Calculated properties

Task: estimate the r2SCAN meta-GGA result for AlZnCu₁₄ (Amm2).
Answer: formation energy per atom 0.0 eV/atom

Task: estimate the r2SCAN+U result for AmCrSrO₄ (I4mm).
Answer: formation energy per atom -2.9 eV/atom

Task: estimate the r2SCAN meta-GGA result for CsAg(BF4)2 (R-3).
Answer: formation energy per atom -2.9 eV/atom

Task: estimate the r2SCAN meta-GGA result for CoCa₂LiH₆ (Fm3̄m).
Answer: formation energy per atom -0.6 eV/atom

Q: What does r2SCAN meta-GGA give for ZrPu₃Rb₂O₁₂ (Cm)?
A: The formation energy per atom is -2.7 eV/atom.

Task: estimate the r2SCAN+rVV10 result for SiTe (silicon monotelluride) (Cmc2₁).
Answer: formation energy per atom 0.0 eV/atom

Q: What does r2SCAN meta-GGA give for CoNb₈ (I4/mmm)?
A: The formation energy per atom is 0.0 eV/atom.

Q: What does r2SCAN meta-GGA give for RbGa7 (R-3m)?
A: The formation energy per atom is -0.1 eV/atom.

Task: estimate the r2SCAN meta-GGA result for Ce3ONSe2 (C2/m).
Answer: formation energy per atom -2.5 eV/atom

Task: estimate the r2SCAN meta-GGA result for Y3NiPt2 (P21/m).
Answer: formation energy per atom -1.0 eV/atom

Q: What does r2SCAN meta-GGA give for MgLa₂H₈ (Immm)?
A: The formation energy per atom is -0.6 eV/atom.

Task: estimate the r2SCAN meta-GGA result for RbYSe₂O₈ (P3̄).
Answer: formation energy per atom -1.7 eV/atom

Task: estimate the r2SCAN meta-GGA result for Pt₂Rh (P3̄m1).
Answer: formation energy per atom 0.0 eV/atom

Q: What does r2SCAN+rVV10 give for C17H16Cl2N2 (P-1)?
A: The formation energy per atom is 0.0 eV/atom.

Task: estimate the r2SCAN meta-GGA result for Cs₂PdN₄O₁₂ (P2₁/c).
Answer: formation energy per atom -0.7 eV/atom

Task: estimate the r2SCAN meta-GGA result for CuS₂O₇ (P1̄).
Answer: formation energy per atom -1.2 eV/atom